DFT results

gas-phase formation of SiI(CH₃)₃ and H₂ from SiH(CH₃)₃ and HI by protonolysis; r²SCAN-D4//ωB97X-D3(BJ); ΔHr(T = 298 K) -90.6 kJ/mol
inner-sphere complexation of [Cu(H₂O)₆]²⁺ with F⁻ in water to give [CuF(H₂O)₅]⁺ and H₂O; ωB97M-V/SMD//B3LYP-D4 with 12 explicit outer waters (remark: this method missed its lab check; the method's mean absolute error on like measurements is 1.8 log units); base-10 logarithm of the binding constant K at 25 °C 2.8; standard reaction free energy ΔG° at 25 °C -16.0 kJ/mol
low-density amorphous structure of InGaZnO₄ at 5.24 grams per cubic centimetre, metal with a share of the trapped electrons at an O vacancy holding one H (charge -1; with two electrons trapped on metals); r²SCAN ΔSCF (remark: not checked against measurements; a learned potential made the glass; without the cell's charged background, about 0.2 eV higher per unit of positive charge; some sites may ionize in a larger cell; some sites include a lasting rearrangement of the glass; most sites are probably less stable than at charge +1); ΔEB(In 3d) relative to the In average in the defect-free film (mean of 23 sites where the atom is In) -0.44 eV; lowest shift in In 3d core-electron binding energy (ΔCEBE) among 23 indium sites, measured from the indium mean in the defect-free film -1.25 eV; XPS binding-energy shift of In 3d from the indium average in the defect-free film (highest value among 23 sites where the probed atom is In) 0.39 eV; In 3d BE shift vs. the defect-free film's In mean (average of the 12 sites with 3 O as bonded neighbors) -0.38 eV; In 3d BE shift vs. the defect-free film's In mean (average of the 9 sites with 4 O as bonded neighbors) -0.61 eV
amorphous In-Ga-O with In:Ga = 3:1, O atom (of a hydroxyl; neighbours In at 2.13 Å (which has 6 O), In at 2.27 Å (6 O), In at 2.30 Å (6 O); H at 1.003 Å; 1.0 Å from the defect) at interstitial H (charge +1; as a hydroxyl; nearest metals In at 2.5 Å, In at 2.7 Å, In at 2.7 Å, In at 2.9 Å and In at 3.0 Å), 1 eV broadening, energy scale calibrated to ZnO's measured peak; r²SCAN with a full core hole (remark: not checked against measurements; a learned potential made the glass; includes a lasting rearrangement of the glass); oxygen K-edge photoabsorption cross section at peak 1 of 2 0.94 Mb; O K-edge XANES peak height (absolute cross section, 2nd of 2 peaks) 1.52 Mb
bare α-Al₂O₃(0001) slab, band of the symmetric N-C stretch of CH3 bonded to N (mixed with the rock of CH3 bonded to N; one mode per cell) at the reacting site after the step SiMe3(NMe2) → SiMe3* + NMe2*, 1.4 nm² cell; PBEsol (remark: not checked against measurements; the product may have lower forms); IIR per cell (E ⊥ surface) 40 km/mol
O at an interstitial site in amorphous In-Ga-Zn oxide (In:Ga:Zn = 2:1:3 at. ratio), at a site where it rests at charge 0 as a peroxide ion, with O bonded to Ga at 1.91 Å, In at 2.38 Å, and O bonded to Zn at 2.01 Å, Zn at 2.02 Å, Zn at 2.15 Å, Fermi level at the conduction band minimum, against ½O2; HSE06 (relaxed in HSE06) (remark: a learned potential made the glass; not checked against measurements, and a related check on crystals missed; one site in one model; includes a lasting rearrangement of the glass); E_form, charge state -1 0.68 eV; E_form, charge state -2 -0.64 eV
Si(nPr)Cl3 adsorbed on bare Cu2O(111), coverage 0.81 per nm², intact; RPBE-D3//r²SCAN+rVV10 (remark: not checked against measurements; at best metastable, as a reacted form is lower in r2SCAN+rVV10); adsorption energy (negative if bound) -1.15 eV
3C-SiC [F-43m, #216], substitutional nickel on the silicon site (NiSi), in its lowest form at each charge; HSE06 (remark: not checked against measurements); transition level ε(−1/0) measured from the VBM 0.95 eV; pressure coefficient of the (0/-1) transition level relative to the valence band maximum 8 meV/GPa; pressure coefficient of the (0/-1) transition level relative to the conduction band, as depth below the CBM -10 meV/GPa
vacant O site near the interface of the Hf₀.₅Zr₀.₅O₂/SiO₂ stack on the (001) face of Si, 0.9 Å into the amorphous SiO2 from interface 2, the first interface of SiO2 with Hf0.5Zr0.5O2, total charge +1, reaction: H in the O vacancy → the vacancy + H on a nearby anion; HSE06 + transition-state theory with a kT/h prefactor (remark: one path at one site in one model; not checked against measurements); base-10 logarithm of the zero-point-corrected forward rate in s⁻¹ at 125 °C -24.1; base-10 logarithm of the zero-point-corrected forward rate in s⁻¹ at 400 °C -8.7; log10(k_rev/s⁻¹) with zero-point energy correction at 125 °C 3.9; log10(k_rev/s⁻¹) with zero-point energy correction at 400 °C 7.8
C at the Σ9 (221)[1-10] symmetric tilt grain boundary in fcc Cu, one solute atom per 0.77 nm²; r2SCAN (remark: not checked against measurements); E_seg^FS (interstitial site in bulk Cu → most stable site on either fracture surface, negative = bound) -0.48 eV
hexagonal ZnO (P63mc) in which In substitutes for 2.08% of the Zn (dopant concentration 8.8×10²⁰ cm⁻³), periodic array of neutral dopants, at the undoped r2SCAN lattice, site symmetry 3m; r2SCAN (remark: not checked against measurements); avg. NN bond length at the In atom 2.067 angstrom; smallest first-neighbour distance around indium 2.063 angstrom; maximum nearest-neighbour distance of In 2.078 angstrom; distance of In from the ideal lattice position 0.01 angstrom; mean radius R1 of the replaced atom's first coordination shell in the dopant-free host 1.973 angstrom
bare Si(100) slab with p(2×2) dimer buckling, intact adsorbed tBuNH2, coverage 0.85 per nm²; r²SCAN on r²SCAN+rVV10 geometries; vacuum level with the adsorbate relative to that of the adsorbate-free surface -1.16 eV
Si₂₇C₁₈O₄₅H₅₄ model of porous organosilicate glass (SiCOH) with two methyls for every three silicon atoms, reaction Si-O + HBr → Si-Br + H-O of one molecule with one Si-O bond, at one 1.64 Å bond picked for a low transition state, with the attacked Si bonded to 3 O and 1 C, and the leaving O to 2 Si at an angle of 133° to the bond, at the transition state; r²SCAN+rVV10 (remark: the glass is a bond-switching model); interatomic distance from the attacked Si center to the leaving-group O 1.85 angstrom; internuclear distance r between the attacked silicon and the bromine of the attacking molecule 2.74 angstrom; distance between the attacking molecule's bromine and the transferring hydrogen 2.05 angstrom; distance between the leaving-group oxygen and the transferring hydrogen 1.01 angstrom
the gas-phase dissociation OsO2F2⁺ → OsO2F + F⁺; ωB97M-V//ωB97X-D3(BJ) (remark: not checked against measurements); D(0 K) 10.18 eV
N on O's site in amorphous Ga-Zn oxide (Ga:Zn = 2:1), at an O site originally bonded to Ga at 1.84 Å, Ga at 1.86 Å, Ga at 1.89 Å, Fermi level at the conduction band minimum, against ½N2 and ½O2; HISS (remark: a learned potential made the glass; not checked against measurements, and a related check on crystals missed; one site in one model); E_form, charge state +1 6.51 eV; E_form, charge state -1 3.30 eV
(10-10) face of AlN with one F adsorbed on each topmost Al site and one H on each topmost N site, etch step *AlF + *NH + HF(g) + HF(g) → *AlF-F + *NH-H + HF(g) (HF splitting its H-F bond over AlF and NH, with a second HF as the proton's relay), 0.93 nm² cell; rev-vdW-DF2//r²SCAN+rVV10 (remark: not checked against measurements; a better way to the gas may need less); overall barrier height (greatest energy of any state above any preceding one, desorption steps included) 2.19 eV
a-InGaZnO (In:Ga:Zn = 10:1:1), O atom (bonded to 4 In; 3.28 Å from the defect) at interstitial H (charge +1; as a hydroxyl; nearest metals In at 2.5 Å, In at 2.7 Å, Ga at 2.7 Å, In at 2.8 Å and In at 2.9 Å); LAK on r²SCAN geometries (remark: such values missed their lab check; a learned potential made the glass; includes a lasting rearrangement of the glass; the sign means little, as η is near 1); ¹⁷O quadrupole coupling constant (C_Q) -1.61 MHz
unsaturated bond on a Ga atom bonded to three N atoms, close to the interface of Al₂O₃ on Al₀.₂₅Ga₀.₇₅N(0001), 0.9 Å into the Al0.25Ga0.75N from interface 1, the Ga face, (0001), of Al0.25Ga0.75N against Al2O3, total charge 0, reaction: Ga• + H2 → Ga-H + H; RPBE (remark: one path at one site in one model; not checked against measurements); ΔEIS vs. DB⁰ + H₂(g) 1.29 eV; energy of the transition state with respect to the neutral dangling bond plus free H₂ 1.98 eV; EFS relative to neutral DB + H₂(g) 1.95 eV; asymptotic reaction energy (separated reactants to separated products) 1.65 eV
zinc-blende SiGe, germanium vacancy paired with the fluorine interstitial (V_Ge–Fᵢ), an ordered alloy, charge -1, spin 1, about Cs symmetry, nucleus: F with 1 Si at 1.63 Å, part of the defect, 2.84 Å from the atom with the most spin; HSE06 (remark: rough, as it's sensitive to the k-mesh; in a test radical the isotropic part was over 25% off the all-electron value); smallest-magnitude principal value of the ¹⁹F hyperfine tensor 0.69 MHz; intermediate-magnitude principal value of the ¹⁹F hyperfine tensor 2.70 MHz; largest-magnitude ¹⁹F HFC tensor principal component -15.8 MHz; AFC^core(¹⁹F) -12.9 MHz
a 5-layer stack of WS2 in AbA BcB AbA BaB AbA stacking, sites lettered from the bottom, anions in capitals; rev-vdW-DF2 (remark: not checked against measurements); ΔV (electrostatic potential averaged over atomic sites, layer 2 − layer 1, counted from the bottom) -51.5 mV; ΔV (electrostatic potential averaged over atomic sites, layer 3 − layer 2, counted from the bottom) 59.9 mV; ΔV (electrostatic potential averaged over atomic sites, layer 4 − layer 3, counted from the bottom) -0.3 mV; ΔV (electrostatic potential averaged over atomic sites, layer 5 − layer 4, counted from the bottom) -8.1 mV
C₃H₅N₂⁺ in aqueous solution, singlet, protonated at ring N ×2; ligand, in any protonation state: pyrazole; ωB97M-V/SMD//B3LYP-D4 with 12 explicit outer waters (remark: a structure keeps a stray imaginary mode); average total IAO charge on the outer-sphere water molecules 0.21 e
clean (110) surface of molybdenum, reaction HfCl4 → HfCl3* + Cl* at a full inhibitor layer of butylphosphonic acid (bound by BuPO3H2 → PC4H10O3* + ½ H2; 5.9 per nm²), less one molecule per cell,, 1.54 nm² cell; optB88-vdW//r²SCAN+rVV10 (remark: not checked against measurements; the reference layer relaxed to a lower form); reaction energy to the adsorbed products, relative to the separated reactants 1.21 eV
the reaction Al(C2H5)(Cp)* → Al(Cp)* + C2H5* on Al/Co-terminated CoAl(110); optB88-vdW//rev-vdW-DF2 (remark: this method puts whole depositions too far uphill); reaction energy with each species adsorbed separately 0.32 eV
the reaction RuCl* → Ru* + Cl* on Ru/Si-terminated CsCl-type RuSi(110); harmonic transition-state theory on r²SCAN+rVV10//rev-vdW-DF2 (remark: the same calculation in rev-vdW-DF2 missed its lab check on barriers); log10(kf/s⁻¹) at 200 °C 4.7; log10(kf/s⁻¹) at 300 °C 6.1; log10(kf/s⁻¹) at 400 °C 7.0; log10(k_rev/s⁻¹) at 300 °C, per site at unit coverages 12.0
wurtzite AlN alloyed with Sc at 8.33% of the cation sites, (0001) film at -2% biaxial strain, one quasi-random Al44Sc4N48 cell; r2SCAN (remark: not checked against measurements); static dielectric constant perpendicular to c at fixed strain 7.94; c-axis static dielectric constant, strain-clamped 9.49
monoclinic Ga₂O₃, substitutional manganese on the gallium site (MnGa), charge +1, spin 3/2, on the Ga site with 6 O at a mean 2.00 Å, about Cs symmetry, nucleus: O with 2 Ga at 1.87 to 2.00 Å and 1 Mn at 1.88 Å, 1.88 Å from the atom with the most spin, mean of 2 alike; DD-PBE0 on HSE06 geometries; isotropic ¹⁷O HFCC 0.04 MHz; ¹⁷O dipolar hyperfine coupling T (A∥ = a_iso + 2T) 4.28 MHz; quadrupolar coupling constant χ of oxygen-17 5.98 MHz; spin density integrated over the atom's Voronoi cell 0.004 electrons
α-cristobalite SiO2(101) with 4.9 single silanols per nm², intact adsorbed Ga(NMe2)3, coverage 0.61 per nm²; r²SCAN on r²SCAN+rVV10 geometries (remark: at best metastable, as a reacted form is lower); vacuum level with the adsorbate relative to that of the adsorbate-free surface -0.69 eV
the gas-phase dissociative ionization e⁻ + InCl2(OH2) → InCl(OH2) + Cl⁺ + 2 e⁻; CCSD(T)//ωB97X-D3(BJ) (remark: not checked against measurements); minimum energy thermochemically required for the reaction at 0 K 14.93 eV
Ti [P63/mmc], randomly placed interstitial O atoms, 6.2 per 100 lattice sites; r²SCAN on PBEsol geometries; approximate Ti share of the projected DOS at the Fermi level 100 %; approximate O share of the projected DOS at the Fermi level 0.0 %
rutile TiO2 with 4 La for Ti and 2 O vacancies in 8 formula units, lowest arrangement found, stress-free, space group Cc, the ideal rutile cell's axes a ≤ b, single domain at 0 K and fixed strain; PBEsol (remark: the same calculation in r2SCAN+rVV10 missed its lab check; the rutile cell is probably only metastable; the rutile cell is partly reconstructed; undoped rutile TiO2 comes out much too soft); smallest principal component of the static permittivity tensor 19.4; middle principal value of the diagonalised static permittivity tensor 19.5; static relative permittivity εr (maximum principal value) 31.4
amorphous HfO₂ with 6.7 OH/nm², bis(ethylcyclopentadienyl)ruthenium adsorbed on a full inhibitor layer of aniline (bound by aniline + OH* → C6H6N* + H2O; 4.2 per nm²), less one molecule per cell,, 1.19 nm² cell; transition-state theory on rev-vdW-DF2//r²SCAN+rVV10 (remark: not checked against measurements; one patch of a glass that a learned potential made; with estimated vibrations); Arrhenius parameter Ea of molecular desorption at 250 °C 0.57 eV; decadic logarithm of the molecular desorption rate constant in s⁻¹ at 150 °C 11.4; decadic logarithm of the molecular desorption rate constant in s⁻¹ at 250 °C 12.7
BN [F-43m, #216], (110) antiphase boundary, after sliding sideways from the ideal structure, under 2% compressive biaxial strain in the plane, repeated every 30 Å; TASK on r²SCAN geometries (remark: not checked against measurements); calculated bandgap narrowing 1.391 eV; valence band edge shift with respect to the perfect crystal 1.322 eV; CBM shift relative to the perfect crystal -0.068 eV